{"compound": "clean Ru(0001) vs. methylated amorphous SiO2 as a proxy for SiOCH, with Si-CH3 and OH densities of 2.8 and 1.4 nm⁻²", "system": "initial uptake of tricarbonyl(trimethylenemethane)ruthenium after the inhibitor trimethylamine (100 Pa; a layer with a one-molecule gap in each cell wherever it stays), precursor at 10 Pa", "method": "transition-state theory on optB88-vdW//r²SCAN+rVV10 (no better than guessing on published processes)", "remark": "r2SCAN+rVV10 missed its lab check on sticking probabilities; first steps on ideal surfaces, not a film's selectivity; one patch of a glass that a learned potential made; the limits are for a further step that takes 1 s or no time; the slab may have a lower form; this approach missed its lab check on selectivity; uptake on Ru(0001) is rough; uptake on SiOCH may be too low", "lower estimate of log10 of the relative uptake rate, Ru(0001) vs. SiOCH, at T = 250 °C": 7.3, "lower estimate of log10 of the relative uptake rate, Ru(0001) vs. SiOCH, at T = 350 °C": 6.3, "upper bound of log_10(r_Ru(0001)/r_SiOCH), r = uptake rate, at 250 °C": 8.9, "upper bound of log_10(r_Ru(0001)/r_SiOCH), r = uptake rate, at 350 °C": 9.9}